Compound  Space group  Functional  Real dielectric function ε1(633 nm)  Optical dielectric constant (imaginary part, 633 nm)
LiFePt6  Fm-3m  r2SCAN  -15  29
La4GeP2S  P2/m, no. 10  r²SCAN+rVV10  5.3  7.8
LaCu9Al4  I4/mcm  r2SCAN  -6.6  16
SrCu2GeP  I4mm, no. 107  r2SCAN  1.5  15
BaMgSn2  Pnma, no. 62  r2SCAN  13  21
Y7S8  Fm-3m, no. 225  r2SCAN  -2.8  1.3
Ta2Rh5Ge  Pbam  r2SCAN  20  22
Y7Ge3N2  Cmmm  r2SCAN  4.1  11
Cr2Pt8P  P4/mmm, no. 123  r2SCAN  -4.4  30
Ba2AuGa7  P4mm, no. 99  r2SCAN  -3.1  22
Pr3Os  Pnma, no. 62  r2SCAN  0.09  24
LuNi  Pnma, no. 62  r2SCAN  -4.6  21
DyCuSb2  P4/nmm, no. 129  r2SCAN  5.1  17
CaRu3B2  P6/mmm  r2SCAN  -3.2  9.2
NdAsS  Pnma, no. 62  r2SCAN  11  13
BaNiSn3  I4mm, no. 107  r2SCAN  -3.2  22